| crystal | space group | case | theory | remark | result |
|---|---|---|---|---|---|
| hexagonal La₂O₃ | #164 | iron on the lanthanum site (FeLa), charge +2, spin 7/2, about Cs symmetry, nucleus: O with 1 Fe at 1.91 Å and 3 La at 2.36 to 2.43 Å, 1.91 Å from the atom with the most spin | HSE | - | isotropic ¹⁷O hyperfine coupling a -8.68 MHz; axial ¹⁷O hyperfine coupling b (A∥ = a + 2b) -1.91 MHz; quadrupole coupling eQVzz/h of ¹⁷O -1.95 MHz; field-gradient asymmetry η 0.05; net spin on the atom (in its Voronoi cell) 0.190 electrons; net s spin on the atom (in its PAW sphere) 0.008 electrons |
| sapphire (Al₂O₃) | - | vacancy–carbon defect pair (VAl–CAl), charge +1, spin 3/2, about C1 symmetry, nucleus: O with 4 Al at 1.87 to 2.01 Å, 10.32 Å from the atom with the most spin | DD-PBE0 on HSE06 geometries | a state with opposed spins is lower; the ground state is unsure | isotropic ¹⁷O hyperfine coupling a -9.53 MHz; axial ¹⁷O hyperfine coupling b (A∥ = a + 2b) -7.02 MHz; quadrupole coupling eQVzz/h of ¹⁷O 3.12 MHz; net spin on the atom (in its Voronoi cell) 0.117 electrons |
| monoclinic HfO2 | P21/c | Ta on Hf's site next to Y on Hf's site, charge +1, spin 1/2, about C1 symmetry, nucleus: O with 3 Hf at 2.06 to 2.17 Å, 2.6 Å from the atom with the most spin | PBEsol on HSE06 geometries | - | isotropic ¹⁷O hyperfine coupling a -10.6 MHz; axial ¹⁷O hyperfine coupling b (A∥ = a + 2b) -18.9 MHz; quadrupole coupling eQVzz/h of ¹⁷O -1.67 MHz; net spin on the atom (in its Voronoi cell) 0.122 electrons |
| low quartz (SiO₂) | - | lithium–nitrogen defect pair (Liᵢ–N(O)), charge -1, spin 1/2, about C1 symmetry, nucleus: O with 2 Si at 1.61 to 1.63 Å, 3.29 Å from the atom with the most spin | PBEsol on HSE06 geometries | this charge is never the stable one | isotropic ¹⁷O hyperfine coupling a -22.7 MHz; axial ¹⁷O hyperfine coupling b (A∥ = a + 2b) -2.13 MHz; quadrupole coupling eQVzz/h of ¹⁷O -5.32 MHz; net spin on the atom (in its Voronoi cell) 0.030 electrons |
| β-Ga2O3 | C2/m | Hf on Ga's site next to Mg on Ga's site, charge +1, spin 1/2, on the Ga site with 6 O at a mean 2.00 Å and the Ga site with 6 O at a mean 2.00 Å, about C1 symmetry, nucleus: O with 2 Ga at 1.92 to 2.09 Å and 1 Mg at 2.12 Å, with the most spin | DD-PBE0 on HSE06 geometries | - | isotropic ¹⁷O hyperfine coupling a -54.1 MHz; axial ¹⁷O hyperfine coupling b (A∥ = a + 2b) -131 MHz; quadrupole coupling eQVzz/h of ¹⁷O -14.3 MHz; net spin on the atom (in its Voronoi cell) 0.885 electrons |
| cubic Y₂O₃ | - | germanium–aluminum defect pair (GeY–AlY), charge 0, spin 1/2, on the Y site with 6 O at a mean 2.28 Å and the Y site with 6 O at a mean 2.28 Å, about C1 symmetry, nucleus: O with 1 Ge at 1.82 Å and 2 Y at 2.25 to 2.32 Å, 1.82 Å from the atom with the most spin | HSE | this charge is never the stable one | isotropic ¹⁷O hyperfine coupling a -44.7 MHz; axial ¹⁷O hyperfine coupling b (A∥ = a + 2b) -14.7 MHz; quadrupole coupling eQVzz/h of ¹⁷O -5.44 MHz; field-gradient asymmetry η 0.33; net spin on the atom (in its Voronoi cell) 0.088 electrons; net s spin on the atom (in its PAW sphere) 0.006 electrons |
| MgO | Fm-3m | Rh on Mg's site, charge +2, spin 1/2, about D4h symmetry, nucleus: O with 6 Mg at 2.05 to 2.13 Å, 4.68 Å from the atom with the most spin, mean of 8 alike | HSE | - | isotropic ¹⁷O hyperfine coupling a -0.25 MHz; axial ¹⁷O hyperfine coupling b (A∥ = a + 2b) -0.39 MHz; quadrupole coupling eQVzz/h of ¹⁷O -0.30 MHz; field-gradient asymmetry η 0.54; net spin on the atom (in its Voronoi cell) 0.002 electrons; net p spin on the atom (in its PAW sphere) 0.001 electrons |
| rutile GeO₂ | - | hydrogen–arsenic defect pair (Hᵢ–As(Ge)), charge +1, spin 1/2, about C1 symmetry, nucleus: O with 2 Ge at 1.87 to 1.90 Å and 1 As at 1.97 Å, 1.97 Å from the atom with the most spin | r2SCAN on HSE06 geometries | this charge is never the stable one; in a test radical the isotropic part was over 25% off the all-electron value | isotropic ¹⁷O hyperfine coupling a -110 MHz; axial ¹⁷O hyperfine coupling b (A∥ = a + 2b) -12.7 MHz |
| monoclinic ZrO₂ | #14 | platinum on the zirconium site (PtZr), charge +2, spin 1, about C1 symmetry, nucleus: O with 1 Pt at 1.95 Å and 3 Zr at 2.27 to 2.65 Å, 3.02 Å from the atom with the most spin | PBEsol on HSE06 geometries | a lower, rearranged state exists | isotropic ¹⁷O hyperfine coupling a -5.02 MHz; axial ¹⁷O hyperfine coupling b (A∥ = a + 2b) -14.6 MHz; quadrupole coupling eQVzz/h of ¹⁷O 5.38 MHz; net spin on the atom (in its Voronoi cell) 0.219 electrons |
| HfZrO₄ | #7 | platinum on the hafnium site (PtHf), polar orthorhombic phase, Hf and Zr in alternate (001) planes, charge -1, spin 1/2, about C1 symmetry, nucleus: O with 2 Zr at 1.99 to 2.09 Å and 1 Pt at 2.20 Å, 2.2 Å from the atom with the most spin | PBEsol on HSE06 geometries | - | isotropic ¹⁷O hyperfine coupling a -83.4 MHz; axial ¹⁷O hyperfine coupling b (A∥ = a + 2b) -31.8 MHz; quadrupole coupling eQVzz/h of ¹⁷O -4.32 MHz; net spin on the atom (in its Voronoi cell) 0.205 electrons |
| wurtzite ZnO | #186 | aluminum–silver defect pair (AlZn–AgZn), charge +1, spin 1/2, about C1 symmetry, nucleus: O with 3 Zn at 1.97 to 1.99 Å and 1 Ag at 2.12 Å, 2.12 Å from the atom with the most spin | DD-PBE0 on HSE06 geometries | - | isotropic ¹⁷O hyperfine coupling a -48.5 MHz; axial ¹⁷O hyperfine coupling b (A∥ = a + 2b) -43.9 MHz; quadrupole coupling eQVzz/h of ¹⁷O -4.70 MHz; net spin on the atom (in its Voronoi cell) 0.265 electrons |
| zircon-type HfSiO₄ | - | yttrium–titanium defect pair (YHf–TiHf), charge 0, spin 1/2, about C1 symmetry, nucleus: O with 1 Si at 1.62 Å and 2 Hf at 2.20 to 2.26 Å, 4.53 Å from the atom with the most spin | r2SCAN on HSE06 geometries | in a test radical the isotropic part was over 25% off the all-electron value | isotropic ¹⁷O hyperfine coupling a -3.60 MHz; axial ¹⁷O hyperfine coupling b (A∥ = a + 2b) -5.41 MHz |
| ZrSiO₄ | #141 | hydrogen–fluorine defect pair (Hᵢ–F(O)), charge -1, spin 1/2, about C1 symmetry, nucleus: O with 1 Si at 1.61 Å and 2 Zr at 2.19 Å, 2.19 Å from the atom with the most spin, the lower in isotropic coupling's size of 2 such | DD-PBE0 on HSE06 geometries | - | isotropic ¹⁷O hyperfine coupling a 1.66 MHz; axial ¹⁷O hyperfine coupling b (A∥ = a + 2b) -1.93 MHz; net spin on the atom (in its Voronoi cell) 0.038 electrons |